First-principles data

## HfO2 [Pca21], C on O's site, charge -2, at a 4-fold site of O, C1 symmetry, local vibrational mode: the only one
r2SCAN results
remark: its lab check passed, but had no case like this
mode frequency (harmonic): 869 1/cm
harmonic vibrational wavenumber after ¹²C → ¹³C isotopic substitution of the defect's C: 842 1/cm

## otherwise hydrogen-saturated 2×1 germanium (001) surface, band of the antisymmetric stretch of H bonded to B and Ge (mixed with the symmetric stretch of H bonded to B and Ge; one mode per cell) at the reacting site after the step B2H6(g) → BH3* + BH3(g) (at the two atoms of one dimer (bare Ge and bare Ge)), cell covering 2.6 square nanometres
PBEsol results
remark: the product may have lower forms
harmonic normal-mode frequency: 1579 1/cm

## α-cristobalite SiO2(101) slab bearing 4.9 single silanols (≡Si-OH) per square nanometer of surface, band of the Hf-Cl stretch of Cl bonded to Hf (one mode per cell) at the reacting site after the step O-HfCl3* + H → O-HfCl2* + HCl (earlier: HfCl4 binds at O-H and loses Cl as HCl), cell covering 1.6 square nanometres
rev-vdW-DF2 results
remark: such values missed their lab check in r2SCAN+rVV10; the product may have lower forms; less sure, as it couples to atoms that were held
harmonic normal-mode frequency: 318 1/cm

## beta-Ga2O3 [C2/m], Be on Ga's site next to F on O's site, charge 0, at a 4-fold site of Ga and a 3-fold site of O, Cs symmetry, local vibrational mode: the 2nd highest of 2
RPBE at r²SCAN's lattice results
remark: its lab check passed, but had no case like this; may lie within the host's longitudinal optical band
mode frequency (harmonic): 818 1/cm

## Ru(0001) with a (2×2) O adlayer at quarter-monolayer coverage in hcp hollows, band of the in-plane vibration of H bonded to three Ru (the higher in wavenumber of 2 such; one mode per cell) at the reacting site after the step Pt(MeCp)Me3 → C9H15Pt* + H* (Pt(MeCp)Me3 dissociates at a C-H bond of the ring's methyl), cell covering 1.0 square nanometres
r²SCAN+rVV10 results
remark: such values missed their lab check in r2SCAN+rVV10; the product may have lower forms
harmonic normal-mode frequency: 894 1/cm
harmonic wavenumber with deuterium substituted for hydrogen: 638 1/cm

## otherwise hydrogen-saturated 2×1 silicon (001) surface, band of the antisymmetric Ge-H stretch of GeH3 bonded to Ge (mixed with the antisymmetric Ge-H stretch of GeH3 bonded to Si; 2 modes per cell) at the reacting site after the step Ge2H6(g) → GeH3* + GeH3* (at the two atoms of one dimer (bare Si and bare Ge)), cell covering 2.4 square nanometres
rev-vdW-DF2 results
remark: the product may have lower forms
intensity-weighted ⟨ν̃_harm⟩: 2068 1/cm

## amorphous InGaZnO4 with 6.9 OH/nm², band of the Ga-O stretch of OH bonded to Ga and In (2 modes per cell) at the reacting site after the step O-GaMe2* + H2O → O-GaMe(OH)* + CH4 (earlier: GaMe3 binds at O-H and loses Me as CH4), cell covering 1.2 square nanometres
rev-vdW-DF2 results
remark: such values missed their lab check in r2SCAN+rVV10; one small patch, and a learned potential made the glass; the product may have lower forms
intensity-weighted ⟨ν̃_harm⟩: 509 1/cm

## wurtzite GaN [P6_3mc], complex of a sulfur-for-nitrogen substitution and a nitrogen monovacancy, charge +1, C1 symmetry, local vibrational mode: the highest of 3, in a phonon gap
RPBE at r²SCAN's lattice results
remark: its lab check passed, but had no case like this
mode frequency (harmonic): 394 1/cm